Computed values

With r2SCAN+rVV10, we obtain for the etch step (*Si)3Si(OH) + HBr(g) → (*Si)3SiBr + H2O(g) (HBr replacing OH) on OH/Si(111) at 1 ML coverage (one OH on every topmost Si) (1.15 nm² cell) a length of the new silicon–bromine bond in the reaction product of 2.28 Å.